Crystal	Symmetry	Case	Functional	Mean radial displacement of the defect's first coordination shell (positive outward) [Å]	Maximum host-atom displacement [Å]
HfZrN2	P-6m2	neutral Hf vacancy, 36-atom cell	DFT-PBEsol	0.108	0.112
ordered MoSe0.5Te1.5	P3m1	neutral Se monovacancy, 24-atom supercell	rev-vdW-DF2	-0.027	0.036
ordered NbWSe2.5Te1.5	P3m1	neutral Se monovacancy (site 3 of 5), 36-atom supercell	rev-vdW-DF2	-0.117	0.140
marshite (copper(I) iodide)	-	neutral Cu monovacancy, 32-atom supercell	DFT-PBE	-0.019	0.053
ordered AlAs0.25Sb0.75	Cm	neutral Sb antisite on the As site, 32-atom supercell	DFT-PBEsol	0.151	0.157
AgAl6	C2/m	neutral Al monovacancy (next to 3 Ag and 9 Al), 28-atom supercell	DFT-PBEsol	-0.056	0.107
9R lithium	-	neutral lattice vacancy (site 2 of 2), 48-atom supercell	DFT-PBEsol	-0.032	0.050
ordered Mg0.5Zn0.5O	I41/amd	neutral O monovacancy, 32-atom supercell	DFT-r2SCAN	-0.063	0.428